Compound	Space group	System	Functional	Remark	Surface energy γ [J/m²]	measured
hexagonal ordered Ta$_{0.5}$Nb$_{0.5}$C(11-20) surface	P-6m2, #187	7.6 Å film	GGA-PBEsol	-	2.76	-
layered α-lithium aluminate(11-20) surface	-	8.4 Å film	r²SCAN	-	2.29	-
1T-LiTiS2	P-3m1	(10-10) surface, 8.8 Å film	PET-OMat-S (machine-learned potential)	-	0.52	-
defect stannite zinc thiogallate(101) surface	-	4.6 Å film	GGA-PBEsol	-	0.61	-
bcc potassium(110) surface	-	18.7 Å film	PET-MAD-S 1.6 (machine-learned potential)	-	0.11	K (bcc, Im-3m): mean surface energy = 0.149 J/m²
monoclinic WMoN(110) surface	P2/m, #10	9.9 Å film	MACE-MPA-0 (machine-learned potential)	-	1.88	-
matlockite-type lanthanum oxychloride(100) surface	-	4.1 Å film	GGA-PBE	-	0.37	-
β-AlNi(110) surface	-	10.2 Å film	GGA-PBE	-	1.58	-
L10 NiFe(101) surface	P4/mmm, #123	8.2 Å film	GGA-PBEsol	doubtful: it includes the strain energy of another functional's geometry	2.77	-
trigonal SnSeTe(11-20) surface	P3m1, #156	8.3 Å film	GGA-PBE	doubtful: it includes the strain energy of another functional's geometry	0.30	-
trigonal VNbCN(11-20) surface	P3m1, #156	8.7 Å film	GGA-PBEsol	-	2.89	-
tetragonal ordered Sn$_{0.5}$Si$_{0.5}$O$_{2}$(100) surface	P-42$_{1}$m, #113	8.9 Å film	rigid-ion Morse (force field)	-	1.50	-
orthorhombic Nb$_{2}$CN(100) surface	Imm2, #44	9.0 Å film	PET-OMat-S (machine-learned potential)	-	2.66	-
orthorhombic gallium dichloride(001) surface	Pnna, #52	14.2 Å film	r²SCAN	-	0.05	-
tetragonal lutetium nickel borocarbide(100) surface	I4/mmm, #139	6.9 Å film	r²SCAN	-	2.49	-
orthorhombic Mg$_{3}$NP(100) surface	Pnma, #62	11.8 Å film	DFT-LDA	doubtful: it includes the strain energy of another functional's geometry	1.36	-